Simulation summary

r2SCAN meta-GGA gives a $\mathrm{V_{Si}}$ center in tungsten silicide (I4/mmm) (remark: not checked against measurements) a migration volume in the basal plane of 1.6 Å3, a Vineyard attempt frequency in the basal plane of 13 THz and a modulus of the saddle-point imaginary phonon frequency for migration perpendicular to the c axis of 3.8 THz.